First-principles data

Q: What does DD-PBE0 on HSE06 geometries give for the complex formed by a substitutional F impurity at the O site and a substitutional Hf impurity at the Y site (F_O–Hf_Y) in cubic Y₂O₃ (No. 206) (charge -2, spin 1, on the Y site with 6 O at a mean 2.28 Å, about C1 symmetry, nucleus: Y with 5 O at 2.26 to 2.34 Å and 1 F at 2.32 Å, 3.69 Å from the atom with the most spin) (remark: hardly checked against measurements for such a metal; the orbital term is left out, and may be large; the isotropic part lacks core polarization)?
A: The ⁸⁹Y isotropic hyperfine coupling constant is -10.7 MHz and the A_dip(⁸⁹Y) (A∥ = A_iso + 2A_dip) is -0.81 MHz.

Q: What does PBEsol + harmonic transition-state theory on rescaled r2SCAN geometries and vibrations give for Hᵢ diffusion in cubic CoSi₂ (cobalt silicide) (No. 225) (tunneling neglected) (remark: not checked against measurements)?
A: The log₁₀ D (D in m²/s) at 100 °C is -10.4, the log₁₀ D (D in m²/s) at 400 °C is -8.8, the log₁₀ D (D in m²/s) at 800 °C is -8.1, the diffusion E_a (local Arrhenius slope, 400 °C) is 0.26 eV and the log₁₀ of the diffusivity prefactor in m²/s at 400 °C is -6.9.

Task: estimate the ωB97M-V//ωB97X-D3(BJ) result for the protonolysis reaction TiBr₃Cl(g) + HCl(g) → TiBr₂Cl₂(g) + HBr(g) (remark: this method missed its lab check on transition metals' reaction enthalpies).
Answer: H(products) − H(reactants) at 298 K -1.2 kJ mol⁻¹, Gibbs free energy of reaction at 100 °C and 1 bar -3.8 kJ mol⁻¹, Gibbs free energy of reaction at 200 °C and 1 bar -4.7 kJ mol⁻¹, Gibbs free energy of reaction at 300 °C and 1 bar -5.7 kJ mol⁻¹ and Gibbs free energy of reaction at 400 °C and 1 bar -6.7 kJ mol⁻¹

Task: estimate the r2SCAN+rVV10 result for the reaction O-Si(OEt)3* + N2H4 → O-Si(OEt)2(NHNH2)* + EtOH (co-reactant's ligand exchange; following O-H* + Si(OEt)4 → O-Si(OEt)3* + EtOH; the grafted Si is bonded to one O of the surface) on α-cristobalite SiO₂(101) with a single-silanol density of 4.9 nm⁻² (in-plane supercell area of 1.63 nm²) (remark: charges from the smooth valence density).
Answer: Bader charge on the reacting Si atom in the transition state 3.19 e and Bader charge on the reacting N atom in the transition state -1.12 e

Q: What does DFT-HSE06 give for Al on Si's site near the interface of SiO2 on Si0.75Ge0.25(001) strained to Si (1.3 Å into the amorphous SiO2 from interface 1, at a site bonded to 4 O, Fermi level at the VBM of Si0.75Ge0.25, against fcc Al and Si) (remark: one site in one model; a hybrid's energy for a metal is a doubtful reference; not checked against measurements)?
A: The formation energy of the defect with charge q = -1 is 0.04 eV.

Task: estimate the r2SCAN+rVV10 on rev-vdW-DF2 geometries result for an ordered monolayer of the phosphonic acid C4H11O3P (R-PO(OH)2 → RPO3H* + ½ H2, R = butyl) on bare WC(0001), ending in W (remark: not checked against measurements; a small difference, which magnifies errors).
Answer: energy change per molecule added on taking the packing density from 3.42 to 3.90 per nm² (negative if energy is released) -4.2 eV and energy change per molecule added on taking the packing density from 3.90 to 4.55 per nm² (negative if energy is released) -4.4 eV

Q: What does LC-ωPBE-D3(BJ)/SMD//B3LYP-D4 give for the aqueous cleavage of the Ti-O bond of Ti(OH)3-OSi(OH)3 (a cluster model of a silicate of Ti) by H2O2 (keeping its O-O bond) (3 further explicit waters, etchant at 1 mol/L, a path on which the metal first binds the new group) (remark: this method missed its lab check; the change with temperature is unreliable; the metal has fewer neighbors than in many solids, so may react far more easily than its film; the metal may hold too few waters; ωB97M-V's barriers on metals are below measured ones; forms with a further bridge, which can be much lower, were left out)?
A: The per-bond log10 TST rate (rate in s⁻¹) for 1 M etchant at T = 80 °C is 6.4.

Task: estimate the RPBE on rescaled r2SCAN geometries result for F trapped at a vacancy of B in TiB2 (P6/mmm) (F next to 3 Ti and 4 B, including the vacancy's formation, F taken from F2 gas, removed B referred to the pure element) (remark: not checked against measurements).
Answer: solution energy E_sol excluding zero-point energy 3.88 eV and ZPE-corrected solution energy (ZPE from r2SCAN) 3.94 eV

Q: What does DFT-r2SCAN give for interstitial Pd at the perfect 60° dislocation in cubic Si (No. 227) (Burgers vector 1/2⟨110⟩, line along ⟨110⟩, glide plane (111), core structure: glide set, with a 5/7 ring and its core atoms paired along the line, one defect per 15.4 Å of line)?
A: The nearest-neighbor distance of Pd in bulk, q = 0 is 2.46 Å, the Löwdin partial charge of Pd in the bulk for the 0 charge state is 0.43 e and the relaxation volume Ω_rel in the bulk for charge state 0 is 7.8 Å3.

Q: What does DFT-HSE06 give for Sn on Ga's site next to interstitial H in zinc-blende GaAs (F-43m) (charge +1, spin 1/2, about C3v symmetry, nucleus: As with 3 Ga at 2.47 Å and 1 Sn at 2.60 Å, 2.6 Å from the atom with the most spin, mean of 3 alike) (remark: this charge is never the stable one; the isotropic part lacks core polarization; in a test radical the isotropic part was over 25% off the all-electron value)?
A: The ⁷⁵As hyperfine principal component A_1 (ordered by increasing magnitude) is -1.11 MHz, the intermediate-magnitude principal value of the ⁷⁵As hyperfine tensor is 3.56 MHz and the ⁷⁵As hyperfine principal component A_zz (largest in magnitude) is 82.7 MHz.

Q: What does ωB97M-V/SMD//B3LYP-D4 give for the wet-etch step in which HF in water breaks the W-O bond of the WO₃ cluster model WO₂(OH)-OWO₂OH (plus 2 explicit H2O, etchant conc. 1 M, route beginning with attachment of the incoming group to the metal) (remark: this method missed its lab check; includes the metal's uptake of water; the metal may hold too few waters; forms with a further bridge, which can be much lower, were left out)?
A: The Gibbs free energy of association of the separated reactants into the reactant complex at 25 °C is -11.7 kJ mol⁻¹, the Gibbs energy of activation for TS1 measured from the separated reactants (W-F formation and H transfer, 25 °C) is -5.1 kJ mol⁻¹, the Gibbs energy change at 25 °C from the separated reactants to the first intermediate (bond uncleaved, metal bearing a new group other than water) is -43.6 kJ mol⁻¹, the Gibbs free energy change from the isolated reactants to the second transition state (involving 2 H transfers) at 25 °C is 0.8 kJ mol⁻¹, the free energy of intermediate 2, with the bond unbroken and a new non-aqua ligand on the metal centre, relative to the isolated reactants at 25 °C is -32.2 kJ mol⁻¹ and the relative Gibbs energy of the post-reaction complex (25 °C, separated reactants as zero) is -25.2 kJ mol⁻¹.

Task: estimate the r2SCAN+rVV10 result for a surface O atom (bonded to In, and to Cl of the adsorbate; 0.8 Å above the adsorbate-free surface's top heavy atom) beside reacted ClF3 (split into ClF2 (on In and O) and F (on In)) on adsorbate-free In₂O₃(111) in the bixbyite structure (surface concentration Γ = 0.56 nm⁻²) (remark: other products may be lower).
Answer: d(O–In) 2.27 Å and oxygen–chlorine bond distance to the adsorbate 1.54 Å